Computed values

Calculations on a P_Si-O_i pair in low quartz (O2Si) (spin magnetic moments of 0 and 1 μB in charge states +1 and 0, respectively, metastable in charge state 0) with hybrid DFT (HSE06) (remark: a lower electronic state was found; one vibration describes it poorly; such barriers missed their lab check, and real ones can be far lower) yield an E_b,p (classical, CC diagram, q = 0 before capture) of 0.17 eV.
Calculations on an Al_Hf-Al_Hf pair in monoclinic HfO2 (spin magnetic moments of 1 and 0 μB in charge states -1 and -2, respectively, metastable in charge state -2) with HISS (remark: one charge is never the lowest (negative U); one vibration describes it poorly; the carrier changes its orbital on the way; the host also self-traps holes; from an extrapolated curve; such barriers missed their lab check, and real ones can be far lower) yield an E_b,p (classical, CC diagram, q = -2 before capture) of 0.00 eV.